amorphous In-Zn oxide (In:Zn = 5:1), In atom (bonded to 6 O at 2.11 to 2.28 Å), defect-free, quenched sample 6
functional: r²SCAN
remark: such values missed their lab check, which had only other elements; a learned potential made the glass
¹¹⁵In NMR quadrupolar coupling parameter C_Q: 178 MHz
η (EFG): 0.73

amorphous In-Ga oxide (In:Ga = 2:1), In atom (bonded to 6 O; 2.71 Å from the defect) at interstitial H (charge -1; as a hydroxyl; nearest metals Ga at 2.4 Å, In at 2.5 Å, In at 2.7 Å, In at 2.9 Å and In at 3.0 Å)
functional: HSE06 on r2SCAN geometries
remark: such values missed their lab check, which had only other elements; a learned potential made the glass; the structure isn't a minimum in HSE06; it may ionize in a larger cell; metals trap two of the electrons, and in HSE06 such forms are almost never as stable as charge +1
¹¹⁵In NMR quadrupolar coupling parameter C_Q: 358 MHz

amorphous In-Zn oxide (In:Zn = 2:1), In atom (bonded to 6 O at 2.09 to 2.55 Å), defect-free, quenched sample 6
functional: r²SCAN
remark: such values missed their lab check, which had only other elements; a learned potential made the glass; the sign means little, as η is near 1
¹¹⁵In NMR quadrupolar coupling parameter C_Q: -245 MHz
η (EFG): 0.95

amorphous In-Ga-Zn oxide (In:Ga:Zn = 3:2:1), In atom (bonded to 4 O; 3.84 Å from the defect) at interstitial H (charge -1; as H on metal; nearest metals In at 1.8 Å, In at 2.2 Å, Ga at 3.0 Å, Zn at 3.6 Å and In at 3.7 Å)
functional: r²SCAN
remark: such values missed their lab check, which had only other elements; a learned potential made the glass; usually not the lowest form at this charge; includes a lasting rearrangement of the glass
¹¹⁵In NMR quadrupolar coupling parameter C_Q: -176 MHz
η (EFG): 0.17

amorphous In-Ga-O with In:Ga = 3:1, In atom (bonded to 4 O at 2.02 to 2.10 Å), sample 7, generated by quenching, no defect introduced
functional: r²SCAN
remark: such values missed their lab check, which had only other elements; a learned potential made the glass
¹¹⁵In NMR quadrupolar coupling parameter C_Q: 164 MHz
η (EFG): 0.47